Compound & Space group & Case & Functional & Remark & Result \\
\hline
RhPt3 & I4/mmm & Ir substituting for Rh, 1 in 8 & PBEsol & - & density of states within about 0.4 eV of the Fermi level 1.550 states/eV per atom \\
Pt$_5$PdTe$_{12}$ & C2/m, No. 12 & substitutional selenium on the tellurium site (SeTe) (site 1 of 4), site fraction 1/24 & HSE06+D3(BJ) & - & density of states within about 0.4 eV of the Fermi level 0.287 states/eV per atom \\
Ti$_3$Zn$_3$N & Fd-3m, No. 227 & substitutional copper on the zinc site (CuZn) (12-fold site), site fraction 1/12 & HSE06 & - & density of states within about 0.4 eV of the Fermi level 0.509 states/eV per atom \\
ScNi$_5$Al$_4$ & P4/mmm, No. 123 & substitutional copper on the nickel site (CuNi) (14-fold site), site fraction 1/20 & LDA & - & density of states within about 0.4 eV of the Fermi level 0.497 states/eV per atom \\
Pd$_8$Sn$_3$ & C2/m, No. 12 & - & HLE17 & - & density of states within about 0.4 eV of the Fermi level 0.360 states/eV per atom \\
In5GaAs2Sb4 & Pm & neutral In vacancy (site 2 of 5), 24-atom cell & r2SCAN & - & density of states within about 0.4 eV of the Fermi level 0.405 states/eV per atom \\
SnSi3 & P3m1 & As substituting for Sn (site 2 of 2), 1 in 8 & AM05 & - & density of states within about 0.4 eV of the Fermi level 0.167 states/eV per atom \\
LaTa$_2$Ir$_2$ & I4/mmm, No. 139 & neutral iridium-on-tantalum antisite defect (IrTa), simulation box of 25 atoms & HSE06 & - & density of states within about 0.4 eV of the Fermi level 0.542 states/eV per atom \\
MoNi$_7$ & P-6m2, No. 187 & - & r2SCAN & - & density of states within about 0.4 eV of the Fermi level 1.381 states/eV per atom \\
Fe2PtAl3 & P4/mmm & neutral Al vacancy (14-fold site), 24-atom cell & PBEsol & - & density of states within about 0.4 eV of the Fermi level 0.740 states/eV per atom; spin polarisation near the Fermi level -25.28 %; largest spin moment on one atom 1.471 μB \\
CrRh$_5$ & Cm, No. 8 & - & LDA & - & density of states within about 0.4 eV of the Fermi level 1.210 states/eV per atom \\
SrMgSc$_2$Au$_4$ & R-3m, No. 166 & substitutional tungsten on the scandium site (WSc), site fraction 1/8 & r²SCAN+SOC & - & density of states within about 0.4 eV of the Fermi level 0.548 states/eV per atom \\
1T-palladium ditelluride & - & - & MS-B86bl & - & density of states within about 0.4 eV of the Fermi level 0.483 states/eV per atom \\
Y$_{13}$PbAs$_7$Sb$_7$ & R3, No. 146 & - & rev-vdW-DF2 & - & density of states within about 0.4 eV of the Fermi level 0.237 states/eV per atom \\
Mn$_2$Ni$_4$Au$_2$N & I4/mmm, No. 139 & - & PBEsol+SOC & not the ground state & density of states within about 0.4 eV of the Fermi level 0.673 states/eV per atom; largest spin moment on one atom 3.293 μB; largest orbital moment on one atom, in size 0.037 μB \\
YNi2Zn & Pmma & - & BEEF-vdW & - & density of states within about 0.4 eV of the Fermi level 0.707 states/eV per atom \\
ZrNbRu2 & Fm-3m & neutral Zr-on-Ru antisite, 32-atom cell & LDA & - & density of states within about 0.4 eV of the Fermi level 0.825 states/eV per atom \\
CaNbRh & P4/nmm, No. 129 & - & SOGGA & - & density of states within about 0.4 eV of the Fermi level 0.724 states/eV per atom \\
Ba$_2$UCoO$_6$ & Fm-3m, No. 225 & substitutional silver on the cobalt site (AgCo), site fraction 1/4 & PBEsol & doubtful & density of states within about 0.4 eV of the Fermi level 0.375 states/eV per atom; spin polarisation near the Fermi level -62.30 % \\
RuFeSi & Cmcm & - & LDA & - & density of states within about 0.4 eV of the Fermi level 0.997 states/eV per atom; spin polarisation near the Fermi level -17.35 %; largest spin moment on one atom 1.472 μB \\
1T-platinum ditelluride & - & substitutional iron on the platinum site (FePt), site fraction 1/9 & HSE06 & - & density of states within about 0.4 eV of the Fermi level 0.202 states/eV per atom \\
Ti$_2$NbAl$_9$ & C2/m, No. 12 & - & LDA & - & density of states within about 0.4 eV of the Fermi level 0.363 states/eV per atom \\
Hf$_3$Si$_2$ & P4/mbm, No. 127 & substitutional niobium on the hafnium site (NbHf) (6-fold site), 8.33% Nb doping & HISS & - & density of states within about 0.4 eV of the Fermi level 0.427 states/eV per atom \\
6R-tantalum disulphide & R3m, No. 160 & substitutional niobium on the tantalum site (NbTa) (site 2 of 2), 12.5% Nb doping & r²SCAN+rVV10 & doubtful: the cells may differ in a second way, such as a distortion that only some of them made, so their differences needn't come from the stated change & density of states within about 0.4 eV of the Fermi level 0.480 states/eV per atom \\
Mo$_2$Ru$_3$Ni$_3$ & P-6m2, No. 187 & - & HSE06 & - & density of states within about 0.4 eV of the Fermi level 0.531 states/eV per atom \\
Ti$_3$Pd$_2$Al$_2$ & R-3m, No. 166 & - & PBEsol & - & density of states within about 0.4 eV of the Fermi level 0.898 states/eV per atom; spin polarisation near the Fermi level 6.74 %; largest spin moment on one atom 0.805 μB \\
Hf$_5$IrGa$_2$ & Fmmm, No. 69 & - & optB88-vdW & - & density of states within about 0.4 eV of the Fermi level 1.024 states/eV per atom \\
TiTaMoRu & F-43m & - & HSE06 & - & density of states within about 0.4 eV of the Fermi level 0.599 states/eV per atom \\
Gd$_2$YZn$_6$Al$_6$ & Fmmm, No. 69 & - & PBEsol & - & density of states within about 0.4 eV of the Fermi level 0.410 states/eV per atom; spin polarisation near the Fermi level -35.62 %; highest zone-centre vibration of the computed cell 315.0 cm⁻¹; largest spin moment on one atom 7.040 μB; energy of mixing from YZn2Al2 and GdZn2Al2 in the I4/mmm structure 0.219 meV/atom \\
La$_2$CoPd$_3$Ge$_4$ & P4mm, No. 99 & substitutional strontium on the lanthanum site (SrLa) (18-fold site), site fraction 1/8 & r2SCAN & - & density of states within about 0.4 eV of the Fermi level 0.625 states/eV per atom \\
Zr$_3$MoC$_2$N$_2$ & P1, No. 1 & - & r2SCAN & - & density of states within about 0.4 eV of the Fermi level 0.364 states/eV per atom \\
BaMgAg & Pnma, No. 62 & substitutional indium on the magnesium site (InMg), site fraction 1/8 & WC & - & density of states within about 0.4 eV of the Fermi level 0.655 states/eV per atom \\